DFT results

Formula	Theory	Remark	0 K thermochemical threshold energy [eV]
electron-impact dissociative attachment of FCO gas forming CF and O⁻	CCSD(T)//ωB97X-D3(BJ)	not checked against measurements	5.41
gas-phase ion-pair dissociation e⁻ + BCl2(NH3) → BCl(NH3)⁺ + Cl⁻ + e⁻	B2GP-PLYP-D3(BJ)//ωB97X-D3(BJ)	not checked against measurements	7.27